Simulation summary

W vacancy in W2MoSe2S4 (space group P-6m2) (in the growth that favours it most) was studied in r2SCAN+rVV10 with HSE06 band edges (remark: further charges may be stable), where its formation energy with the Fermi level at midgap equals 4.27 eV.
Interstitial copper in CuLaSe2 (space group P2_1/c) (at the chemical potential limit most favorable to the defect) was studied in r2SCAN with HSE06 band edges, where its formation energy with the Fermi level at midgap equals 0.76 eV.
Interstitial oxygen in YGG (Ga5O12Y3) (at the chemical potential limit most favorable to the defect) was studied in r2SCAN with HSE06 band edges (remark: further charges may be stable), where its formation energy with the Fermi level at midgap equals 3.14 eV.
A silver vacancy in AgCuS (space group Pnma) (at the chemical potential limit most favorable to the defect) was studied in r2SCAN with HSE06 band edges, where its formation energy with the Fermi level at midgap equals 0.07 eV.
Within r2SCAN with HSE06 band edges, arsenic incorporated on the selenium sublattice in Pd3Se8Ta2 (space group Pbam) (Wyckoff position 4g (0.03, 0.84, 0), chemical potential limit giving the lowest defect formation energy) is found to have a formation energy with the Fermi level at midgap of 1.12 eV.
Within r2SCAN+rVV10 with HSE06 band edges, an indium vacancy in CuAu-I ordered As2GaIn (at the chemical potential limit most favorable to the defect) is found to have a formation energy with the Fermi level at midgap of 2.66 eV.
An interstitial lithium atom in F3Ir (space group R-3c) (at the chemical potential limit most favorable to the defect) was studied in r2SCAN with HSE06 band edges (remark: further charges may be stable), where its formation energy with the Fermi level at midgap equals 2.64 eV.
Within r2SCAN with HSE06 band edges, lanthanum incorporated on the strontium sublattice in F2O3Sr2Ti (space group P4/nmm) (2c position, (x, y, z) = (0.25, 0.25, 0.4), growth chemical potentials minimizing the defect's E_form) (remark: further charges may be stable) is found to have a formation energy with the Fermi level at midgap of -0.63 eV.
Within r2SCAN+rVV10 with HSE06 band edges, a potassium-on-lanthanum antisite in KLaTe2 (space group R-3m) (at the chemical potential limit most favorable to the defect) (remark: further charges may be stable) is found to have a formation energy with the Fermi level at midgap of 0.47 eV.
Within r2SCAN with HSE06 band edges, oxygen incorporated on the phosphorus sublattice in AlPSeZn (space group R3m) (at the chemical potential limit most favorable to the defect) is found to have a formation energy with the Fermi level at midgap of 2.58 eV.
Within r2SCAN+rVV10 with HSE06 band edges, an antimony-on-lanthanum antisite in La3S6Sb (space group Cmc2_1) (8b position, fractional coordinates 0.19, 0.4, 0.08, optimal growth conditions for forming the defect) (remark: further charges may be stable) is found to have a formation energy with the Fermi level at midgap of 0.42 eV.
An interstitial hydrogen atom in AuRbSe (space group Cmcm) (at the chemical potential limit most favorable to the defect) was studied in r2SCAN+rVV10 with HSE06 band edges, where its formation energy with the Fermi level at midgap equals 1.95 eV.